ordered Si0.5Ge0.25Sn0.25 (P3m1) was studied in DFT-PBEsol, where its lowest optical phonon frequency at Γ (imaginary shown as negative) equals 43.65 cm^-1.
SrZnGeS4 (I-4) was studied in DFT-PBEsol, where its lowest optical phonon frequency at Γ (imaginary shown as negative) equals 82.60 cm^-1, its average high-frequency dielectric constant equals 5.670, its directionally averaged long-wavelength refractive index equals 2.381 and its optical birefringence (extraordinary minus ordinary) equals -0.092.
Zn2MgSrSi2 (P-3m1) was studied in DFT-HSE06, where its lowest optical phonon frequency at Γ (imaginary shown as negative) equals 63.77 cm^-1.
Within DFT-r2SCAN, Zn6PbS6Se (R3m) (on the lattice of Zn6HgS6Se) is found to have a lowest optical phonon frequency at Γ (imaginary shown as negative) of -34.12 cm^-1.
Ir3PtGe4 (P4/mmm) was studied in PET-OMAD-S (machine-learned potential), where its lowest optical phonon frequency at Γ (imaginary shown as negative) equals 26.06 cm^-1.
Zr3PdAl3Si2 (P-62m) was studied in DFT-PBEsol, where its lowest optical phonon frequency at Γ (imaginary shown as negative) equals 108.1 cm^-1, its phonon-limited basal-plane resistivity at 300 K equals 110.0 μΩ-cm, its phonon-limited electrical resistivity ρc at 300 K equals 134.5 μΩ-cm, its e-ph coupling constant equals 0.871 and its electron MFP at 300 K equals 2.157 nm.
Within PET-OMAD-S (machine-learned potential), RbLiHgTe2 (I-4m2) is found to have a lowest optical phonon frequency at Γ (imaginary shown as negative) of 43.82 cm^-1.
Within DFT-HSE06, GaCuPdBa (R3m) is found to have a lowest optical phonon frequency at Γ (imaginary shown as negative) of 43.47 cm^-1.
Within DFT-PBEsol, In3PtIr2Mg3 (P-62m) is found to have a lowest optical phonon frequency at Γ (imaginary shown as negative) of 72.01 cm^-1.
Within DFT-PBEsol, SnCu2SeTe2 (Cmc2_1) (remark: metallic, and in good metals electrons carry most of the heat; the lattice part leaves out scattering by electrons, so may be too high) is found to have a lowest optical phonon frequency at Γ (imaginary shown as negative) of 30.78 cm^-1, a directionally averaged lattice thermal conductivity κL at 300 K of 4.383 W m-1 K-1 and a directionally averaged lattice thermal conductivity at 300 K without isotope scattering of 4.447 W m-1 K-1.
AgZr2Si (P4/mmm) was studied in HISS, where its lowest optical phonon frequency at Γ (imaginary shown as negative) equals 92.13 cm^-1.
Within DFT-PBEsol, In3Al3N2Sb4 (P3m1) is found to have a lowest optical phonon frequency at Γ (imaginary shown as negative) of -141.9 cm^-1.
Within DFT-r2SCAN, GaIn2Y2N5 (R-3m) (-0.75% biaxial strain in the (10-10) plane) is found to have a lowest optical phonon frequency at Γ (imaginary shown as negative) of 43.30 cm^-1.
SrMg2As2O8 (R-3) was studied in DFT-PBEsol, where its lowest optical phonon frequency at Γ (imaginary shown as negative) equals 45.38 cm^-1, its average high-frequency dielectric constant equals 3.279, its directionally averaged long-wavelength refractive index equals 1.811 and its optical birefringence (extraordinary minus ordinary) equals -0.021.
Nb3TiZr4Ge4 (I-42m) was studied in DFT-r2SCAN, where its lowest optical phonon frequency at Γ (imaginary shown as negative) equals 96.37 cm^-1.
CaSrRbO6I (R3) (at 10 GPa) was studied in DFT-PBEsol, where its lowest optical phonon frequency at Γ (imaginary shown as negative) equals 104.1 cm^-1, its average high-frequency dielectric constant equals 3.444, its directionally averaged long-wavelength refractive index equals 1.856 and its optical birefringence (extraordinary minus ordinary) equals -0.003.
Within DFT-r2SCAN, ordered CdS0.5Te0.5 (P3m1) is found to have a lowest optical phonon frequency at Γ (imaginary shown as negative) of 33.07 cm^-1, a directionally averaged lattice thermal conductivity κL at 300 K of 4.760 W m-1 K-1, a 300 K lattice thermal conductivity (LTC) transverse to the c axis of 5.011 W m-1 K-1, a c-axis lattice thermal conductivity at 300 K of 4.256 W m-1 K-1 and a directionally averaged lattice thermal conductivity at 300 K without isotope scattering of 4.840 W m-1 K-1.
AlCd2AgTe4 (I-42m) was studied in DFT (LDA), where its lowest optical phonon frequency at Γ (imaginary shown as negative) equals 29.34 cm^-1.
SbAsO4 (I4_1/a) was studied in rev-vdW-DF2, where its lowest optical phonon frequency at Γ (imaginary shown as negative) equals -39.79 cm^-1.
Within BEEF-vdW, TiSnO4 (I41/amd) is found to have a lowest optical phonon frequency at Γ (imaginary shown as negative) of -121.1 cm^-1.
Within DFT-PBEsol, BTaO4 (F-43m) is found to have a lowest optical phonon frequency at Γ (imaginary shown as negative) of 39.69 cm^-1, an average high-frequency dielectric constant of 2.659, a directionally averaged long-wavelength refractive index of 1.631 and an optical birefringence (extraordinary minus ordinary) of 0.000.
Within DFT-r2SCAN, W3VSi2C6 (P3m1) is found to have a lowest optical phonon frequency at Γ (imaginary shown as negative) of 40.37 cm^-1.
ordered Mg0.75Hg0.25Te (P-43m) (+3% uniaxial strain along [001], other dimensions held) was studied in DFT-PBEsol, where its lowest optical phonon frequency at Γ (imaginary shown as negative) equals 33.45 cm^-1.
Within DFT-r2SCAN, Ba4SbICl4 (Cm) is found to have a lowest optical phonon frequency at Γ (imaginary shown as negative) of 38.74 cm^-1, an average high-frequency dielectric constant of 3.865 and a directionally averaged long-wavelength refractive index of 1.966.
Ruddlesden-Popper ZrBa2O4 (at 9 GPa) was studied in DFT-r2SCAN, where its lowest optical phonon frequency at Γ (imaginary shown as negative) equals 99.72 cm^-1, its average high-frequency dielectric constant equals 4.219, its directionally averaged long-wavelength refractive index equals 2.054 and its optical birefringence (extraordinary minus ordinary) equals 0.043.
MgCu2SiO4 (C2/m) was studied in DFT-r2SCAN, where its lowest optical phonon frequency at Γ (imaginary shown as negative) equals 115.7 cm^-1, its average high-frequency dielectric constant equals 5.248 and its directionally averaged long-wavelength refractive index equals 2.291.
Ag2ZnIn2Se4S (Cm) was studied in PET-OMat-S (machine-learned potential), where its lowest optical phonon frequency at Γ (imaginary shown as negative) equals 27.55 cm^-1.
MgZn2SSe2 (P3m1) was studied in PET-OMat-S (machine-learned potential), where its lowest optical phonon frequency at Γ (imaginary shown as negative) equals -58.22 cm^-1.
VScN2 (R-3m) was studied in DFT-r2SCAN, where its lowest optical phonon frequency at Γ (imaginary shown as negative) equals 205.7 cm^-1.
Within DFT-r2SCAN, Sn2ZrC3 (Imm2) is found to have a lowest optical phonon frequency at Γ (imaginary shown as negative) of 123.0 cm^-1, a directionally averaged lattice thermal conductivity κL at 300 K of 61.23 W m-1 K-1 and a directionally averaged lattice thermal conductivity at 300 K without isotope scattering of 82.78 W m-1 K-1.
Cs2PbZn2S4 (C2/m) was studied in MACE-MPA-0+D3(BJ) (machine-learned potential), where its lowest optical phonon frequency at Γ (imaginary shown as negative) equals 40.02 cm^-1.
AlWO4 (Cmmm) (+1.2% biaxial strain in the (010) plane) was studied in DFT-PBEsol, where its lowest optical phonon frequency at Γ (imaginary shown as negative) equals 163.8 cm^-1.